Calculated properties

formula  case  method  remark  forward barrier Ea,fwd, referenced to the adsorbed reactant [eV]
RuF₅* dissociation to RuF₄* + F* over Al-precovered, Al-terminated RuAl(100) (14.9 adatoms/nm²)  supercell area of 1.07 nm²  optB88-vdW//rev-vdW-DF2  the same calculation in rev-vdW-DF2 missed its lab check on clean surfaces' barriers; the surface itself rearranges; it may split as it lands; the layer is metastable; further bonds break past the saddle  0.00